Calculated properties

* Ga2AlP3 in I-4m2, no. 119, (001) in-plane biaxial strain of +3%: DFT-PBEsol computed E_gap 1.11 eV
* LiO in C2/m, no. 12, ε_[010] = -2.4%, uniaxial: DFT-PBEsol elastic strain energy 1.678 meV atom⁻¹, σ_uniaxial (tensile > 0) -2.179 GPa